Calculated properties

According to SevenNet-0 (machine-learned potential), tetragonal Hf₂ZrNi (space group No. 123) has a lowest ω_opt(Γ) (< 0 if imaginary) of 59.05 cm^-1.